Computed values

RbSe₃YZn (Cmcm) was studied in r²SCAN+rVV10, where its Zn–Se nearest-neighbor distance equals 2.42 Å, its Y–Se nearest-neighbor distance equals 2.86 Å and its Rb–Se nearest-neighbor distance equals 3.44 Å.

CoK₂O₆Pt₂ (C2/m) was studied in r²SCAN+U, where its Pt–O nearest-neighbor distance equals 2.04 Å, its Co–O nearest-neighbor distance equals 2.11 Å and its K–O nearest-neighbor distance equals 2.68 Å.

Within r²SCAN+rVV10, LaOSnTe₂ (P4/nmm) is found to have a La–O nearest-neighbor distance of 2.40 Å and a Sn–Te nearest-neighbor distance of 2.75 Å.

Within DFT (r2SCAN), Al₂CuSr (R3m) is found to have a Cu–Al nearest-neighbor distance of 2.48 Å and a Sr–Cu nearest-neighbor distance of 3.20 Å.

Pt₃Sc₂Y (P4/mmm) was studied in DFT (r2SCAN), where its Sc–Pt nearest-neighbor distance equals 2.81 Å and its Y–Pt nearest-neighbor distance equals 3.05 Å.

Within DFT (r2SCAN), Pd₂PtSc₄Zn (R3̄m) is found to have a Sc–Pd nearest-neighbor distance of 2.81 Å, a Sc–Pt nearest-neighbor distance of 2.81 Å and a Sc–Zn nearest-neighbor distance of 2.87 Å.

Cs2Ni3InF12 (R-3m) was studied in r²SCAN+U, where its Ni–F nearest-neighbor distance equals 1.92 Å, its In–F nearest-neighbor distance equals 2.08 Å and its Cs–F nearest-neighbor distance equals 3.17 Å.

Cu₂Si₂Sr₃ (C2/m) was studied in DFT (r2SCAN), where its Cu–Si nearest-neighbor distance equals 2.41 Å and its Sr–Cu nearest-neighbor distance equals 3.06 Å.